Simulation summary

compound	symmetry	case	theory	remark	result
clean Ni(111)	-	ordered monolayer of the thiol C11H24OS (R-SH → RS* + ½ H2, R = 11-hydroxyundecyl), areal density 3.85 nm⁻², 1-molecule supercell	optB88-vdW on rev-vdW-DF2 geometries	not checked against measurements	monolayer formation energy per molecule from the uncoated substrate and the vapor (negative values favorable) -2.96 eV
amorphous InGaZnO$_{4}$ slab bearing 6.9 OH per square nanometer of surface	-	band of the Hf-O stretch of OH bonded to Hf and In (mixed with the In-O stretch of OH bonded to Hf and In; one mode per cell) at the reacting site after the step O-HfCl3* + H2O → O-HfCl2(OH)* + HCl (earlier: HfCl4 binds at O-H and loses Cl as HCl), A$_{cell}$ = 1.2 nm²	rev-vdW-DF2	one small patch, and a learned potential made the glass; other bonds also changed, which the equation doesn't show; the product may have lower forms	average length of the stretching bonds 2.173 Å
porous organosilicate glass (SiCOH) with two methyl groups to three Si (modelled as Si27C18O45H54)	-	reaction Si-CH3 + HBr → Si-Br + CH4 of one molecule with one Si-CH3 bond, at one 1.84 Å bond picked as typical, with the attacked Si bonded to 3 O and 1 C, and the leaving C to 3 H and 1 Si at angles of 110°, 111° and 111° to the bond, with the molecule beside it, before it reacts	r2SCAN+rVV10	the glass is a bond-switching model	Si···C separation of the attacked centre and the leaving atom 1.83 Å; distance between the attacked Si and the Br of the molecule 4.23 Å; Br(molecule)–H(transferred) distance 1.45 Å; C···H distance (leaving atom to transferred atom) 3.08 Å
polar orthorhombic Hf$_{0.5}$Zr$_{0.5}$O$_{2}$ (space group Pca2_1) with 6.25% of the cations replaced by Y and 3.12% of the anions replaced by Cl	-	no applied stress, random alloy modelled by one Hf$_{15}$Zr$_{15}$Y$_{2}$O$_{62}$Cl$_{2}$ SQS, single-domain, axis convention: 1 the longest axis, 3 parallel to P on the fluorite-referenced branch	r2SCAN	not checked against measurements	stiffness coefficient C11 340 GPa; stiffness coefficient C22 361 GPa; stiffness coefficient C33 358 GPa; stiffness coefficient C23 117 GPa; stiffness coefficient C13 93 GPa; stiffness coefficient C12 128 GPa
W(110), with half a layer of O in threefold hollows (2×1)	-	etch step *W + *OH + HBr(g) → *W-Br + H2O(g) (HBr turning OH into H2O; once the site has reacted with 1 HBr), 1.13 nm² cell	rev-vdW-DF2//r2SCAN+rVV10	not checked against measurements	adsorption energy of the unreacted molecule (negative = exothermic) -0.50 eV
m-ZrO$_{2}$	-	tantalum–scandium complex (Ta$_{Zr}$–Sc$_{Zr}$), minimum-energy configuration at every charge state	DD-r2SCAN	not checked against measurements	relaxation volume at charge -1, Fermi level at the top of the valence band -1.4 Å³; relaxation volume in charge state -1 with the Fermi level at the conduction band minimum -1.7 Å³
clean Ir(111)	-	ordered monolayer of the carboxylic acid C5H10O2 (R-COOH → RCOO* + ½ H2, R = butyl), areal density 4.49 nm⁻², 2-molecule supercell	optB88-vdW on rev-vdW-DF2 geometries	not checked against measurements; noisy by about 0.05 eV	substrate work function before coating 5.77 eV
amorphous In-Zn oxide (In:Zn = 1:2)	-	In atom (bonded to 5 O; 2.65 Å from the defect) at an O vacancy holding two H (charge +2; as one H on metal and a hydroxyl; the missing O was bonded to 2 In and 2 Zn; nearest metals In at 2.1 Å, Zn at 2.1 Å, Zn at 2.4 Å, In at 2.8 Å and Zn at 3.0 Å)	r2SCAN	such values missed their lab check, which had only other elements; a learned potential made the glass	quadrupole coupling constant C_Q of ¹¹⁵In -284 MHz; quadrupolar asymmetry 0.83
Cl substituted on the Co sublattice at the Si-terminated CoSi$_{2}$(111) ‖ Ti(0001) coincidence interface	-	on the Co site 1.6 Å from the interface, 1 solute atom per 0.86 nm², 7:12 surface cell match, 10.9° rotation, Ti strained by -2.2% and -2.2%	r2SCAN	not checked against measurements; an idealized interface, with no sites tried inside the Ti; the partner has distorted; a lower, rearranged form isn't counted; may depend strongly on the coverage; the host has moments that may be an artifact; the interface was relaxed in a higher electronic state	energy change on moving the solute from a substitutional site in bulk CoSi$_{2}$ to the segregation site -0.34 eV
H-passivated Si(111) (initially one H per top-layer Si) with HCl added at a coverage of 5.2 nm⁻²	-	recoil ejection of H from the surface, H knocked outward at 0° to the surface normal, starting 2.27 Å below the highest atom, 1 H-Si bond to the substrate, 1.15 nm² supercell at 0 K	HSE06 on r2SCAN geometries	the same calculation in r2SCAN missed its lab check on differences between elements' cohesive energies	frozen-geometry removal energy E$_{rem}$ of neutral H 3.68 eV
gaseous HfO2	-	name: hafnium dioxide	PBE0-D3(BJ)//ωB97X-D3(BJ)	-	electron affinity (adiabatic) 2.10 eV
fluorine-terminated bixbyite-type In$_{2}$O$_{3}$(111) with a F surface density of 3.4 nm⁻²	-	ligand transfer F* + Si(CH3)3(NMe2) → NMe2* + SiF(CH3)3, which hands NMe2 to a top In atom (originally bonded to 3 O and 3 F), A = 1.78 nm² per surface cell	RPBE//r2SCAN+rVV10	not checked against measurements; the reagent may bind far more strongly at the surface's O	adsorption energy of the unreacted molecule (negative = exothermic) 0.55 eV
HfZrO$_{4}$	Pc	yttrium–nitrogen complex (Y$_{Zr}$–N$_{O}$), polar orthorhombic phase, Hf and Zr in alternate (001) planes, charge +3, spin 1/2, on the O site with 1 Hf and 2 Zr at a mean 2.11 Å, about C1 symmetry, nucleus: Zr with 7 O at 2.07 to 2.36 Å, 3.2 Å from the atom with the most spin	DD-PBE0 on HSE06 geometries	-	⁹¹Zr nuclear quadrupole coupling constant (NQCC) 34.1 MHz; spin density integrated over the atom's Voronoi cell 0.008 electrons
wurtzite AlN co-doped with 25% Mg and 25% Zr on the cation sublattice, with the dopants restricted to every other basal plane	-	Al$_{24}$Mg$_{12}$Zr$_{12}$N$_{48}$ supercell, cell shape and volume relaxed to zero stress	r2SCAN+rVV10	-	average QTAIM atomic charge of Mg 1.69 e; average QTAIM atomic charge of Al 2.48 e; average QTAIM atomic charge of Zr 2.26 e; average QTAIM atomic charge of N -2.23 e
near-interface Si vacancy, SiO$_{2}$ on relaxed (001) Si$_{0.5}$Ge$_{0.5}$	-	at a depth of 8.9 Å in the Si$_{0.5}$Ge$_{0.5}$ from interface 2, with 2 Ge + 2 Si as nearest neighbors	HSE06	one site in one model; not converged with the cell's size; this method missed its lab check	E(-1/-2) − E$_{V}$, with E$_{V}$ of amorphous SiO$_{2}$ 4.76 eV; energy from the -1/-2 transition level up to the amorphous SiO$_{2}$ CBM 2.71 eV
gaseous Mg(iPr-amd)2	-	name: bis(N,N'-diisopropylacetamidinato)magnesium	binary-encounter-Bethe (BEB) theory on G0W0 levels//ωB97X-D3(BJ)	not checked against measurements	total electron impact ionisation cross-section at 50 eV 55.7 Å²; total electron impact ionisation cross-section at 70 eV 58.6 Å²; total electron impact ionisation cross-section at 100 eV 56.7 Å²; total electron impact ionisation cross-section at 200 eV 44.6 Å²; total electron impact ionisation cross-section at 500 eV 25.9 Å²; total electron impact ionisation cross-section at 1000 eV 15.7 Å²
amorphous In-Ga-Zn-O (In:Ga:Zn = 1:4:1)	-	Ga atom (bonded to 5 O; 2.42 Å from the defect) at interstitial H (charge +1; as a hydroxyl; nearest metals Ga at 2.4 Å, Zn at 2.5 Å, In at 2.6 Å, In at 2.8 Å and Zn at 3.4 Å)	LAK on r2SCAN geometries	such values missed their lab check; a learned potential made the glass	⁷¹Ga QCC (C_Q) 18.0 MHz
individual P atom on the (110) surface of Rh	-	-	transition-state theory on r2SCAN+rVV10 with PBEsol's prefactor	this method missed its lab check on barriers; the slab's magnetism may be an artefact	per-path rate constant for hopping in the direction with the second-lowest barrier at 25 °C 1.2e-07 s⁻¹; per-path rate constant for hopping in the direction with the second-lowest barrier at 100 °C 0.00095 s⁻¹; per-path rate constant for hopping in the direction with the second-lowest barrier at 250 °C 25 s⁻¹; per-path rate constant for hopping in the direction with the second-lowest barrier at 400 °C 7000 s⁻¹
alpha-Al$_{2}$O$_{3}$	R$\bar{3}$c	magnesium–germanium complex (Mg$_{Al}$–Ge$_{Al}$), charge -1, spin 1/2, about C3 symmetry, nucleus: Al with 6 O at 1.83 to 1.99 Å, 2.83 Å from the atom with the most spin, mean of 3 alike	HSE06	this charge is never the stable one; the isotropic part lacks core polarization	²⁷Al principal hyperfine constant A$_{ii}$ (smallest in magnitude) -3.25 MHz; principal ²⁷Al hyperfine coupling of second-largest magnitude -4.56 MHz; principal ²⁷Al hyperfine coupling of largest magnitude -4.84 MHz
m-HfO$_{2}$	-	titanium–silicon complex (Ti$_{Hf}$–Si$_{Hf}$), charge +1, spin 1/2, about C1 symmetry, nucleus: Hf with 7 O at 2.01 to 2.35 Å, 2.35 Å from the atom with the most spin	HSE06	a lower, rearranged state exists; the isotropic part lacks core polarization	A$_{iso}$(¹⁷⁷Hf) -22.2 MHz; dipolar ¹⁷⁷Hf hyperfine coupling constant T (A∥ = a$_{iso}$ + 2T) -0.97 MHz
N-doped 2H-MoS$_{2}$ (P63/mmc) with 2.08% of S sites substituted (7.7×10²⁰ cm⁻³)	-	bulk layered material, ordered neutral dopants, lattice constants fixed at pristine r2SCAN+rVV10 values, SOC neglected	TASK on r2SCAN+rVV10 geometries	not checked against measurements	ΔE of the lowest split CBM level (doped minus undoped) 0.045 eV; CB-edge spectral weight in the lowest split level 79 %; shift of the second-lowest split CBM level upon doping 0.181 eV; spectral weight of the second-lowest level of the split conduction band edge 10 %
gas-phase dissociative ionization e⁻ + SnMe3(NMe2) → SnMe3 + NMe2⁺ (rearranged) + 2 e⁻	-	-	ωB97M-V//ωB97X-D3(BJ)	not checked against measurements	thermodynamic energy threshold E$_{thr}$ at 0 K 8.47 eV
Ti$_{2}$N	P4$_{2}$/mnm	titanium-site chromium (Cr$_{Ti}$), chemical-potential range limited by precipitation of the pure elements or by vacancies forming spontaneously, without other compounds as competing phases	r2SCAN	not checked against measurements	solution energy of Cr under Ti-rich conditions, relative to bulk Cr 1.73 eV; solution energy of Cr under N-rich conditions, relative to bulk Cr -0.48 eV
LaCl3(10-10)	-	reaction La(acnac)2* + Cl* + Hacnac(g) → La(acnac)3* + HCl(g) (acnac = 4-iminopent-2-en-2-olate) at a top La atom (originally bonded to 8 Cl), 1.96 nm² cell	HSE06-D3(BJ)//r2SCAN+rVV10	not checked against measurements; a state may be metastable	ligand uptake energy (negative = exothermic) 0.79 eV
H/4H-SiC(000$\bar{1}$) at a coverage of one H on every surface C site	-	etch step (*Si)3CH + HF(g) → (*Si)3CF + H2(g) (HF replacing H), 0.98 nm² slab model	rev-vdW-DF2//r2SCAN+rVV10	r2SCAN+rVV10 missed its lab check on barriers; on the hexagonally stacked one of this polytype's two terraces	E$_{a}$ (from the adsorbed state) 3.68 eV; energy of the transition state with respect to the infinitely separated reactants 3.52 eV; backward activation energy E$_{a}$,b (adsorbed products as reference) 2.33 eV
a-Ti$_{45}$Al$_{30}$N$_{25}$	-	quenched from the melt	r2SCAN on PBEsol geometries	a learned potential made the glass	rough relative contribution of titanium to the PDOS at the Fermi level 91 %; rough relative contribution of aluminum to the PDOS at the Fermi level 5 %; rough relative contribution of nitrogen to the PDOS at the Fermi level 4 %
reaction SiH2I2* → SiH2I* + I* on Si-terminated CoSi2(111) precovered with 2.7 Me-amd per nm²	-	1.49 nm² cell, Me-amd: N,N'-dimethylacetamidinate	harmonic transition-state theory on RPBE//rev-vdW-DF2	the layer has a lower arrangement that the search missed; the barrier may be too low, as DFT didn't follow the whole path	log10 of the reactive uptake coefficient at 300 °C, excluding site blocking by the layer -16.4
rhombohedral LaAlO3	R-3c	Si on Al's site next to Sr on La's site, charge 0	r2SCAN	-	Bader effective charge of an individual O atom at a distance of 1.5 Å from the defect center -1.58 e; Bader effective charge of an individual O atom at a distance of 1.6 Å from the defect center -1.57 e; Bader effective charge of an individual O atom at a distance of 1.7 Å from the defect center -1.57 e; average net Bader charge of 2 oxygen atoms at a distance of 3.0 Å from the defect centre -1.56 e; average net Bader charge of 3 oxygen atoms at a distance of 3.1 Å from the defect centre -1.56 e; average net Bader charge of 3 oxygen atoms at a distance of 3.2 Å from the defect centre -1.57 e
N_O defect near the interface between amorphous Al$_{2}$O$_{3}$ and the amorphous In$_{3}$GaZn$_{2}$O$_{8}$ beneath it	-	2.4 Å deep in a-In$_{3}$GaZn$_{2}$O$_{8}$, measured from interface 1	r2SCAN	one site in one model; one charge is only metastable; the glass itself may hold the carrier; includes a wider rearrangement of the stack; the same calculation in HSE06 missed its lab check	E(+2/+1) − E$_{V}$, with E$_{V}$ of amorphous In$_{3}$GaZn$_{2}$O$_{8}$ 1.32 eV
orthorhombic (Pca2_1) ZrO$_{2}$(001) ferroelectric capacitor with Mo(110) electrodes at zero bias	-	8 cation planes thick, bcc Mo strained to fit the film, abrupt single-domain model, polarization counted from cubic fluorite, with 1/2 O added and 1/2 H added for each outermost cation at its top interface, polarized away from the top interface, at the interface that the polarization points toward	r2SCAN+rVV10	not checked against measurements; the film reconstructed here	vertical distance between the outermost film cations and the electrode's surface plane 2.56 Å; interface-plane rumpling on the electrode side 0.32 Å; QTAIM charge per unit area on the closer half of the electrode 0.42 e/nm²; average Bader charge per O atom in the film's outermost O layer -1.26 e; max. height of film O above the film's terminating cation layer 1.13 Å
a-GaZnO (Ga:Zn = 5:1)	-	O atom (bonded to 3 Ga; 2.64 Å from the defect) at an O vacancy (charge +2; the missing O was bonded to 3 Ga; nearest metals Ga at 2.1 Å, Ga at 2.6 Å, Ga at 2.7 Å, Ga at 2.9 Å and Ga at 3.8 Å)	r2SCAN	not checked against measurements; a learned potential made the glass; includes a lasting rearrangement of the glass; without the cell's charged background, about 0.2 eV higher per unit of positive charge; with the core hole its sign may differ	initial-state ΔBE(O 1s) vs. the O mean in the defect-free film 0.82 eV; defect-induced initial-state shift in the O 1s binding energy of the same atom 0.27 eV
wurtzite AlN	P6$_{3}$mc	lithium–gallium complex (Li$_{Al}$–Ga$_{Al}$), charge +1, spin 3/2, about Cs symmetry, nucleus: N with 2 Al at 1.89 Å, 1 Ga at 1.96 Å and 1 Li at 2.08 Å, 3.48 Å from the atom with the most spin	r2SCAN on HSE06 geometries	-	¹⁴N NQCC 4.43 MHz; spin density integrated over the atom's Voronoi cell 0.649 electrons